Formula; System; Method; Remark; Result
a 5-atom Pd cluster on bare TiN(100); lowest form found, unreacted with the surface; RPBE; the same calculation in r2SCAN+rVV10 missed its lab check; "−E_form per atom of the adsorbed cluster, relative to isolated adatoms (positive = stable) 0.60 eV; energy to remove one atom from the cluster as an isolated adatom 0.83 eV; per-atom atomisation energy of the adsorbed cluster into gas-phase atoms, leaving the clean slab 2.46 eV; fragmentation energy into adsorbed clusters of 3 and 2 atoms 1.43 eV"
Rh_5/SiO2(101) (α-cristobalite, 4.9 Si-CH3 nm⁻²); lowest form found, unreacted with the surface; r²SCAN+rVV10; "this method missed its lab check; an atom lies within the surface; rests on an intact structure that is metastable against reacting with the surface"; "−E_form per atom of the adsorbed cluster, relative to isolated adatoms (positive = stable) 1.41 eV; energy to remove one atom from the cluster as an isolated adatom 2.06 eV"
Sn_3 on bare Si(100)-p(2×2) with tilted (buckled) dimers; lowest form found, unreacted with the surface; DFT (PBEsol); "the same calculation in r2SCAN+rVV10 missed its lab check; may include a change of the surface itself"; "−E_form per atom of the adsorbed cluster, relative to isolated adatoms (positive = stable) 0.32 eV; energy to remove one atom from the cluster as an isolated adatom 0.53 eV"